Simulation summary

Formula	Symmetry	System	Method	Remark	Result
isolated F adatom on Mo(110)	-	-	RPBE	the same calculation in r2SCAN+rVV10 missed its lab check on barriers	hopping barrier along the easiest diffusion direction 0.006 eV; hopping diffusion barrier along the second easiest direction 0.276 eV
single Cu adatom on fcc Co(111)	-	-	RPBE	-	shortest adatom–Co bond length at the global-minimum site 2.43 angstrom; perpendicular height over the clean surface's highest atom, in the most favorable site 1.94 angstrom; QTAIM (Bader) charge at the minimum-energy site 0.01 e; adatom local spin magnetic moment, magnitude, by Hirshfeld analysis at the energetically most favourable site 0.08 μB; ΔE_hcp-fcc -0.025 eV
aqueous species Zr(C6H6O7)(H2O)5²⁺	-	square antiprismatic, singlet, ligand bound by 1 alcohol O and 2 carboxyl O, protonated at carboxyl O ×2; ligand, in any protonation state: citrate	ωB97M-V/SMD//B3LYP-D4 with no outer waters	-	E_HOMO -10.057 eV; LUMO energy (may be a diffuse state) 0.343 eV; gas-to-solution transfer energy (continuum solvent model) -927.6 kJ/mol; μ about the COM 23.34 D
gas-phase dissociative ionization e⁻ + YMe2(OH) → YMe2 + OH⁺ + 2 e⁻	-	-	ωB97M-V//ωB97X-D3(BJ)	not checked against measurements	reaction threshold energy from thermochemistry at 0 K 18.48 eV
hexagonal WC	P-6m2	free-standing 0.76 nm thick (10-10) film, 6-atomic-layer slab, asymmetrically terminated, topmost layer C, 300 K, J ∥ [1-210]	PBEsol + non-self-consistent spin-orbit coupling on rescaled r²SCAN geometries	not checked against measurements; a lower magnetic state may have been missed; functionals differ widely on its moments	ballistic conductance divided by width (G_b/W) 11.1 G₀/nm; ballistic conductance per unit area 1.14 ×10¹⁵ S/m²; ballistic G/A as a fraction of the bulk value 3.82; bulk-normalized conductivity (CRTA, same τ as bulk) 3.35
the aqueous cleavage of the P-O bond of PO(OH)2-OSi(OH)3 (a cluster model of phosphosilicate glass) by HF	-	3 further explicit waters, etchant at 1 mol/L, an alternative to the lowest path found, associative path	LC-ωPBE-D3(BJ)/SMD//B3LYP-D4	this method missed its lab check	ΔG‡(25 °C, largest rise from reactants or any earlier minimum) 118.2 kJ/mol
orthorhombic Pca21 HfO2 in which Y takes 12.5% of the metal sites by filling one adjacent metal plane after another normal to the a axis and 3.12% of the O atoms are removed to balance the charge	-	at zero stress, Hf28Y4O62 supercell without domain walls, tensor axes: 1 long axis, 3 along P (P = 0 in fluorite)	HSE	not checked against measurements	elastic constant C11 358 GPa; elastic constant C22 399 GPa; elastic constant C33 395 GPa; elastic constant C23 131 GPa; elastic constant C13 110 GPa; elastic constant C12 142 GPa
gas-phase oxidative addition of N2H4 to PtCl2(CO)2 to form Pt(NH2)2Cl2(CO)2	-	-	PBE0-D3(BJ)//ωB97X-D3(BJ)	the same calculation in ωB97M-V missed its lab check on transition metals' reaction enthalpies	Δ_rH(298 K) 80.4 kJ/mol